Calculated properties

Compound; Symmetry; Case; Theory; Remark; Result
monoclinic hafnium dioxide; -; B(i), total magnetization (μB): 1 for q = -2, 0 for q = -3, metastable minimum for q = -3; HISS; "one charge is never the lowest (negative U); the host also self-traps holes; such values missed their lab check"; vertical emission energy for radiative hole capture at charge state -3 4.45 eV
beta-trisilicon tetranitride; P63/m, No. 176; As(N), N site with 3 Si ligands, mean bond length 1.74 Å, net spin moment 1 μB when the charge is +1 and 0 μB when it is 0, metastable geometry at charge +1; DFT (r2SCAN); "one charge is never the lowest (negative U); such energies were too low in their lab check"; "vertical PL energy, conduction band electron captured by the defect at q = +1 3.31 eV; Franck-Condon photoionization energy for hole release from charge +1 1.68 eV"